Q: What does r2SCAN-D4/SMD//B3LYP-D4 give for H3PO4-promoted hydrolytic cleavage of the Si–O bond of Si(NH2)(OH)2-OSiH3 (a cluster representing silicon oxynitride) in water (3 further explicit waters, etchant at 1 mol/L, associative path) (remark: this method missed its lab check; no saddle was found, so a constrained structure stands in for it)?
A: The TS3 free energy vs. free reactants (H transfer with Si-O bond rupture, 25 °C) is 24.1 kJ mol⁻¹.

Q: What does HSE06-D3(BJ)//r2SCAN+rVV10 give for the reaction O-SiHCl2* + NH3 → O-SiHCl(NH2)* + HCl (co-reactant's ligand exchange; following O-H* + SiHCl3 → O-SiHCl2* + HCl; the grafted Si is bonded to one O of the surface) on α-cristobalite SiO2(101) with 4.9 single Si-OH groups per nm² (1.63 nm² cell) (remark: r2SCAN+rVV10 missed its lab check on barriers)?
A: The forward barrier, highest climb from a minimum to a saddle point is 0.53 eV and the apparent barrier referenced to separated reactants is -0.20 eV.

Q: What does rev-vdW-DF2//r2SCAN+rVV10 give for initially bare GaAs(110), after adsorbing 0.7 HCl per nm² (1.35 nm² cell) (remark: r2SCAN+rVV10 missed its lab check on level shifts)?
A: The ΔE_vac vs. the unmodified surface (referenced to the potential deep in the slab) is 0.24 eV.

Task: estimate the PBEsol on r2SCAN geometries result for cadmium impurity atoms dissolved in Rh (elemental rhodium) (space group No. 225) (remark: the same calculation in r2SCAN missed its lab check on differences between solutes).
Answer: equilibrium vacancy-mechanism diffusion activation energy Q, measured from its lowest-energy site 3.91 eV

Q: What does r²SCAN give for tungsten substituting for zinc together with added hydrogen near the amorphous HfO2/amorphous InGaZn4O7 interface (2.7 Å into the amorphous InGaZn4O7 from interface 1) (remark: one site in one model; its depth differs with its charge; this method missed its lab check)?
A: The O–H separation at charge state +5 is 1.000 Å, the harmonic O-H stretch wavenumber, charge state +5 is 2966 1/cm, the anharmonic O–H stretching frequency, charge state +5 is 2515 1/cm, the harmonic O-D stretch wavenumber at charge state +5 is 2160 1/cm and the anharmonic O–D stretching-mode wavenumber (q = +5) is 1926 1/cm.

Task: estimate the HSE06 on r2SCAN+rVV10 geometries result for a bilayer of PtSSe (S-Pt-Se from the bottom) on PtSSe (Se-Pt-S from the bottom) in AcB AcB stacking (sites lettered from the bottom, anions in capitals) (remark: not checked against measurements).
Answer: E_VBM − E_vac (top-side vacuum, k at 0.23 of Γ→K) -5.313 eV, fraction of the VBM state localized on layer 1 from the bottom 50 %, fraction of the VBM state localized on layer 2 from the bottom 50 %, conduction band minimum (CBM) relative to the top-side vacuum level, at 0.50 of the way from Γ to M -4.115 eV, fraction of the CBM probability density in layer 1 from the bottom 50 % and fraction of the CBM probability density in layer 2 from the bottom 50 %

Q: What does r2SCAN on HSE06 geometries give for substitutional Cr on the Al site (Cr(Al)) in alpha-aluminum(III) oxide (space group No. 167) (charge +1, spin 1, about C1 symmetry, nucleus: Al with 6 O at 1.85 to 1.96 Å, 3.27 Å from the atom with the most spin) (remark: the isotropic part lacks core polarization)?
A: The ²⁷Al Fermi contact coupling A_iso is 5.62 MHz and the ²⁷Al dipolar hyperfine coupling b (A∥ = a_iso + 2b) is 0.88 MHz.

Task: estimate the r²SCAN result for a Ga atom (with a share of the trapped electrons; neighbours O at 1.88, 1.90, 2.06 and 2.08 Å; nearest metal Ga at 2.41 Å; 3.46 Å from the defect) at interstitial H (charge -1; as a hydroxyl; nearest metals Ga at 2.4 Å, Ga at 2.6 Å, Ga at 2.6 Å, Ga at 2.7 Å and Ga at 2.8 Å) in amorphous form of Ga2O3 (remark: such values missed their lab check; a learned potential made the glass; metals trap two of the electrons; includes a lasting rearrangement of the glass).
Answer: NQCC C_Q for Ga-71 -24.9 MHz and electric field gradient asymmetry parameter 0.60

Q: What does HSE06 give for an As dangling bond (backed by one As, one Ga and one In) with added NH2 near the interface of Al2O3 on As-terminated In0.5Ga0.5As(001) (0.9 Å into the In0.5Ga0.5As from interface 1, the upper As-terminated (001) face of In0.5Ga0.5As against Al2O3) (remark: one site in one model; the passivant also bonds to other atoms; its depth differs with its charge)?
A: The total spin moment in charge state 0 is 0.00 μ_B.

Task: estimate the RPBE on r2SCAN geometries result for Ni migration by the vacancy mechanism in NbSi2 (space group P6222) (on Nb's site, paired with a vacancy of Nb) (remark: the same calculation in r2SCAN missed its lab check; an upper bound).
Answer: extrinsic diffusion activation energy (fixed vacancy concentration) 4.19 eV

Task: estimate the r²SCAN result for interstitial B in BN (space group F-43m) (net spin 0 μB at charge +1 and 1 μB at charge 0, in a metastable form at charge +1) (remark: one vibration describes it poorly; such values missed their lab check).
Answer: Huang–Rhys factor for lattice relaxation after the charge-state change 0 → +1, evaluated in charge state +1 7.3, ħΩ (charge +1, +1/0 configuration coordinate) 95 meV, Huang–Rhys factor for lattice relaxation after the charge-state change +1 → 0, evaluated in charge state 0 23 and ħΩ (charge 0, +1/0 configuration coordinate) 103 meV

Task: estimate the r²SCAN result for O-deficient, Er-doped monoclinic HfO2 (P21/c), 6.25% of cation sites holding Er and 1.56% of O sites empty for charge neutrality (clamped to the polar phase's (001) plane at -2% biaxial strain, in its own lowest orientation, one quasi-random Hf30Er2O63 cell) (remark: not checked against measurements).
Answer: energy above the polar Pca2_1 film -36.1 meV per formula unit

Q: What does optB88-vdW on rev-vdW-DF2 geometries give for an ordered monolayer of the sulfonic acid C10H5F17O3S (R-SO3H → RSO3* + H*, R = 1H,1H,2H,2H-perfluorodecyl, H* on a surface anion) on clean (101) facet of anatase-phase TiO2 (2.58 molecules per nm², 1 per cell) (remark: not checked against measurements)?
A: The reaction energy per molecule relative to the uncoated surface and gas-phase molecules (negative = favorable) is -3.08 eV.

Q: What does r²SCAN give for a Ga atom (bonded to 4 O; 3.00 Å from the defect) at an O vacancy with one H 3.8 Å away (charge -1; as H on metal; the missing O was bonded to 2 Ga and 1 Zn; the metals nearest to the vacant site are Zn at 1.7 Å, Ga at 1.8 Å, Zn at 2.1 Å, Zn at 2.4 Å and Zn at 2.8 Å) in amorphous Ga-Zn oxide (Ga:Zn = 1:2) (remark: such values missed their lab check; a learned potential made the glass; metals trap two of the electrons, and in HSE06 such forms are almost never as stable as charge +1)?
A: The NQCC C_Q for Ga-71 is 28.1 MHz and the electric field gradient asymmetry parameter is 0.81.

Q: What does r2SCAN+rVV10 give for adsorption of MoO2Cl2 on InP(100)-(2×2) with P–P dimers, each bonded to one H (coverage 0.72 per nm², intact)?
A: The shortest adsorbate–surface Mo–P distance is 2.57 Å, the largest-magnitude change in Mo-Cl bond length on adsorption (signed) is 0.217 Å and the largest-magnitude change in Mo-O bond length on adsorption (signed) is 0.015 Å.

Task: estimate the HSE06 result for an interstitial Si atom (Si(i)) in rhombohedral perovskite lanthanum aluminium oxide (in the lowest form on its migration path) (remark: rough, as the host's stress is far from linear; depends on the cell's size; a rival form or path lies close; not checked against measurements).
Answer: lowest principal elastic dipole moment at charge +4 and EF = Ev (positive sign: defect expands the lattice) 17.3 eV, median eigenvalue of Pij for q = +4 and EF = Ev (positive = lattice expansion) 29.2 eV and largest elastic dipole eigenvalue at charge +4, Fermi energy at the valence-band maximum (positive if the lattice expands) 57.5 eV